Computed values

vdW-DF3-opt2 gives Ca₂MgTe₃ (space group P-3m1, #164) a lowest Γ-point phonon frequency excluding acoustic modes (imaginary reported as negative) of 66.07 cm^-1.

GGA-PBEsol gives CdHg4Se5 (space group Imm2) a lowest Γ-point phonon frequency excluding acoustic modes (imaginary reported as negative) of 19.11 cm^-1.

r²SCAN gives α-quartz SiO2 (space group P3221) (at 12 GPa) a lowest Γ-point phonon frequency excluding acoustic modes (imaginary reported as negative) of 160.8 cm^-1, a directionally averaged lattice thermal conductivity κ_L at 300 K of 16.41 W/mK, a 300 K lattice thermal conductivity (LTC) transverse to the c axis of 11.13 W/mK, a κ_L along the c axis at 300 K of 26.98 W/mK and a lattice thermal conductivity (κ_xx + κ_yy + κ_zz)/3 at 300 K with one isotope per element of 16.48 W/mK. Measurements on SiO2 (quartz, P3121) at ambient pressure find a thermal conductivity of 7.6 W/(m K) (293 K). Measurements on SiO2 (α-quartz, P3121) at ambient pressure find a thermal conductivity of 6.21 W/(m K) (single crystal, in the basal plane, 300 K) and a thermal conductivity of 12 W/(m K) (along c, 273 K).

PET-MAD-S 1.6 (machine-learned potential) predicts that LuScZnIn (space group I4/mmm, #139) has a lowest Γ-point phonon frequency excluding acoustic modes (imaginary reported as negative) of 69.92 cm^-1.

rigid-ion Morse (force field) predicts that SnGeTiO₆ (space group P312, #149) has a lowest Γ-point phonon frequency excluding acoustic modes (imaginary reported as negative) of 191.2 cm^-1.

GFN1-xTB (tight binding) predicts that 2H-WSe₂ (space group P6₃/mmc, #194) (+0.75% (0001) biaxial strain) has a lowest Γ-point phonon frequency excluding acoustic modes (imaginary reported as negative) of 22.99 cm^-1.

Stillinger-Weber (force field) gives Zn₂STe (space group P3m1, #156) a lowest Γ-point phonon frequency excluding acoustic modes (imaginary reported as negative) of 34.99 cm^-1.

HSE06 gives BaAu₂GeTe₄ (space group I222, #23) a lowest Γ-point phonon frequency excluding acoustic modes (imaginary reported as negative) of 19.20 cm^-1.

PET-MAD-S 1.6 (machine-learned potential) gives LuScAl₄S₈ (space group C2/m, #12) (constrained to the LuScIn₄S₈ lattice) a lowest Γ-point phonon frequency excluding acoustic modes (imaginary reported as negative) of -87.89 cm^-1.

HSE06 gives GaAl4N2As3 (space group I-4m2) a lowest Γ-point phonon frequency excluding acoustic modes (imaginary reported as negative) of 69.72 cm^-1.

PET-OMat-S (machine-learned potential) predicts that Zn₂InNO₂ (space group Cmc2₁, #36) has a lowest Γ-point phonon frequency excluding acoustic modes (imaginary reported as negative) of 88.77 cm^-1, a directionally averaged lattice thermal conductivity κ_L at 300 K of 20.94 W/mK and a lattice thermal conductivity (κ_xx + κ_yy + κ_zz)/3 at 300 K with one isotope per element of 21.69 W/mK.

r²SCAN gives MgTe (space group R3m, #160) a lowest Γ-point phonon frequency excluding acoustic modes (imaginary reported as negative) of 32.45 cm^-1, a mean high-frequency relative permittivity of 4.955, a polarization-averaged long-wavelength refractive index of 2.226 and an optical anisotropy Δn (n_e − n_o) of 0.011.

GGA-PBEsol gives SiC (space group C2/m, #12) (uniaxial [100] strain of -1.2%) a lowest Γ-point phonon frequency excluding acoustic modes (imaginary reported as negative) of 212.4 cm^-1.

HSEsol predicts that NbRh₃Ga₂ (space group P4/mmm, #123) (constrained to the VRh₃Ga₂ lattice) has a lowest Γ-point phonon frequency excluding acoustic modes (imaginary reported as negative) of 112.3 cm^-1.

GGA-PBEsol predicts that Mg₂SiO₄ (space group P-3m1, #164) (uniaxial [11-20] strain of +1.2%) has a lowest Γ-point phonon frequency excluding acoustic modes (imaginary reported as negative) of 146.3 cm^-1, a mean high-frequency relative permittivity of 2.894 and a polarization-averaged long-wavelength refractive index of 1.701. As measured, unstrained Mg2SiO4 (forsterite) has a refractive index of 1.67 (at 589 nm, single value for birefringent crystal).

GGA-PBEsol predicts that Rb₂CdF₂I₂ (space group I4/mmm, #139) (-1.5% equibiaxial strain in (001), other strain components zero) has a lowest Γ-point phonon frequency excluding acoustic modes (imaginary reported as negative) of 37.54 cm^-1, a mean high-frequency relative permittivity of 3.493, a polarization-averaged long-wavelength refractive index of 1.869 and an optical anisotropy Δn (n_e − n_o) of 0.158.